First-principles data

Crystal; Space group; System; Theory; Remark; Surface energy [J/m2]
ZrPdSn; F-43m; (310) surface; r2SCAN+rVV10; -; 2.1
monoclinic C4S2F12; No. 14; (102) facet; r2SCAN+rVV10; -; 0.1
tetragonal Ba2HfS4; No. 139; (100) facet; r²SCAN; -; 0.6
tetragonal B2CS; No. 122; (110) facet; r2SCAN+rVV10; -; 1.9
Al2Sn(BO3)2F2; I41/amd; (211) surface; r²SCAN; -; 0.9
hexagonal RbZnP; No. 194; (0001) facet; r²SCAN; may be polar; 0.9
orthorhombic Cs2ZnBr4 (caesium tetrabromozincate); No. 62; (210) facet; r2SCAN+rVV10; -; 0.2
orthorhombic Ag2ZnIn2S5; No. 20; (501) facet; r2SCAN+rVV10; -; 0.6
cubic Ga4SiS4; No. 205; (111) facet; r²SCAN; may be polar; 0.8
NiSnO3; R-3; (0001) surface; r2SCAN+U; -; 1.0
orthorhombic NiPd2Te2; No. 72; (010) facet, treated as non-magnetic; r²SCAN; -; 0.2
triclinic Sr15ZnCo8Nb8O48; No. 1; (100) facet, treated as non-magnetic; r2SCAN+U; may be polar; 1.4